First-principles data

Nd2PdGa12 [P4/nbm]
functional: DFT-r2SCAN
electrons per atom (filled shells, Ga 4p): 2.0
band centre from the Fermi level (filled shells, Ga 4p): -3.72 eV

C14H16N2NiO6 [P21/c]
functional: r²SCAN+rVV10
electrons per atom (filled shells, N 2p): 3.6
band centre from the valence band top (filled shells, N 2p): -5.34 eV
electrons per atom (filled shells, H 1s): 0.6
band centre from the valence band top (filled shells, H 1s): -6.65 eV
electrons per atom (filled shells, Ni 3d): 8.3
band centre from the valence band top (filled shells, Ni 3d): -1.54 eV

LaNiCuSn₂ [P4/nmm]
functional: DFT-r2SCAN
electrons per atom (filled shells, Cu 3d): 9.7
band centre from the Fermi level (filled shells, Cu 3d): -3.12 eV
electrons per atom (filled shells, Sn 5s): 1.4
band centre from the Fermi level (filled shells, Sn 5s): -7.69 eV
electrons per atom (filled shells, Sn 5p): 3.0
band centre from the Fermi level (filled shells, Sn 5p): -2.83 eV

CrN [F-43m]
functional: DFT-r2SCAN
electrons per atom (filled shells, Cr 3d): 4.5
band centre from the Fermi level (filled shells, Cr 3d): -3.21 eV
electrons per atom (filled shells, N 2p): 4.1
band centre from the Fermi level (filled shells, N 2p): -5.46 eV

FeCr₂TiO₆ [P1]
functional: r²SCAN+U
electrons per atom (filled shells, O 2p): 5.0
band centre from the valence band top (filled shells, O 2p): -4.60 eV

Ca₃La₂Sb₃O₁₄ [C2/m]
functional: DFT-r2SCAN
electrons per atom (filled shells, Sb 5p): 1.1
band centre from the Fermi level (filled shells, Sb 5p): -4.21 eV
electrons per atom (filled shells, O 2p): 5.0
band centre from the Fermi level (filled shells, O 2p): -1.73 eV

La₃Co₄Sn₄ [I4̄3m]
functional: DFT-r2SCAN
electrons per atom (filled shells, Sn 5s): 1.4
band centre from the Fermi level (filled shells, Sn 5s): -7.91 eV
electrons per atom (filled shells, Sn 5p): 2.9
band centre from the Fermi level (filled shells, Sn 5p): -2.78 eV

V₄CoRu₅ [P4/mmm]
functional: DFT-r2SCAN
electrons per atom (filled shells, V 3d): 3.8
band centre from the Fermi level (filled shells, V 3d): -2.78 eV
electrons per atom (filled shells, Co 3d): 7.6
band centre from the Fermi level (filled shells, Co 3d): -2.94 eV
electrons per atom (filled shells, Ru 4d): 7.3
band centre from the Fermi level (filled shells, Ru 4d): -3.43 eV

Cs₂C₂ [P6̄2m]
functional: DFT-r2SCAN
electrons per atom (filled shells, Cs 5p): 5.9
band centre from the valence band top (filled shells, Cs 5p): -8.39 eV
electrons per atom (filled shells, C 2p): 3.3
band centre from the valence band top (filled shells, C 2p): -1.25 eV

CrMnPd₆ [P4/mmm]
functional: DFT-r2SCAN
electrons per atom (filled shells, Cr 3d): 4.8
band centre from the Fermi level (filled shells, Cr 3d): -1.81 eV
electrons per atom (filled shells, Mn 3d): 5.4
band centre from the Fermi level (filled shells, Mn 3d): -3.00 eV
electrons per atom (filled shells, Pd 4d): 9.4
band centre from the Fermi level (filled shells, Pd 4d): -2.75 eV

corundum-type Co₄Nb₂O₉
functional: r²SCAN+U
electrons per atom (filled shells, Co 3d): 7.2
band centre from the valence band top (filled shells, Co 3d): -2.77 eV
electrons per atom (filled shells, Nb 4d): 2.5
band centre from the valence band top (filled shells, Nb 4d): -4.69 eV
electrons per atom (filled shells, O 2p): 5.0
band centre from the valence band top (filled shells, O 2p): -3.49 eV

La₃RuTe [Pnma]
functional: r²SCAN+rVV10
electrons per atom (filled shells, Te 5s): 1.6
band centre from the Fermi level (filled shells, Te 5s): -12.24 eV
electrons per atom (filled shells, Te 5p): 4.4
band centre from the Fermi level (filled shells, Te 5p): -4.08 eV

BaZrV2O8 [P-3m1]
functional: DFT-r2SCAN
electrons per atom (filled shells, Ba 5p): 5.9
band centre from the valence band top (filled shells, Ba 5p): -10.28 eV
electrons per atom (filled shells, Zr 4d): 1.7
band centre from the valence band top (filled shells, Zr 4d): -3.17 eV
electrons per atom (filled shells, V 3d): 2.9
band centre from the valence band top (filled shells, V 3d): -2.94 eV

AuOCl [R3̄]
functional: DFT-r2SCAN
electrons per atom (filled shells, Au 5d): 8.8
band centre from the valence band top (filled shells, Au 5d): -3.45 eV
electrons per atom (filled shells, O 2p): 4.8
band centre from the valence band top (filled shells, O 2p): -3.59 eV
electrons per atom (filled shells, Cl 3p): 5.4
band centre from the valence band top (filled shells, Cl 3p): -1.49 eV

Sr2La3CoFe4O15 [R3m]
functional: r²SCAN+U
electrons per atom (filled shells, La 5d): 1.1
band centre from the Fermi level (filled shells, La 5d): -3.20 eV
electrons per atom (filled shells, La 4f): 0.2
band centre from the Fermi level (filled shells, La 4f): -2.24 eV
electrons per atom (filled shells, Co 3d): 7.1
band centre from the Fermi level (filled shells, Co 3d): -2.14 eV

Sn4SiAs6 [Cc]
functional: r²SCAN+rVV10
electrons per atom (filled shells, As 4p): 3.5
band centre from the Fermi level (filled shells, As 4p): -3.21 eV